Within DD-r2SCAN, the V_Si–Sb_Si center in Si (total magnetic moment 0 μB for q = +1 and 1 μB for q = 0) (remark: the spin is unsure; other motions may carry the capture; such barriers missed their lab check, and real ones can be far lower) is found to have a Marcus electron-capture barrier, q = +1 of 1.92 eV.
The H_i–Sc_Hf center in m-HfO2 (total magnetic moment 1 μB for q = -1 and 0 μB for q = -2) was studied in HISS (remark: one charge is never the lowest (negative U); the pair isn't bound at some charges; one vibration describes it poorly; the carrier changes its orbital on the way; such barriers missed their lab check, and real ones can be far lower), where its Marcus electron-capture barrier, q = -1 equals 0.00 eV.
As on O's site in β-Ga2O3 (space group C2/m) (on the O site with 3 Ga neighbours at a mean 1.87 Å, net spin 1 μB at charge +2 and 0 μB at charge +1, in a metastable form at charge +2) was studied in HSE06 hybrid DFT (remark: one charge is never the lowest (negative U); the carrier changes its orbital on the way; the host also self-traps holes; such barriers missed their lab check, and real ones can be far lower), where its non-radiative hole-capture barrier by Marcus theory, starting from charge state +1 equals 0.00 eV.
Within r2SCAN meta-GGA, Ca on Al's site in α-Al2O3 (space group R-3c) (net spin 3 μB at charge +2 and 2 μB at charge +1) (remark: the spin is unsure; one charge would lose its carrier to a band; from an extrapolated curve; such barriers missed their lab check, and real ones can be far lower) is found to have a non-radiative hole-capture barrier by Marcus theory, starting from charge state +1 of 0.30 eV.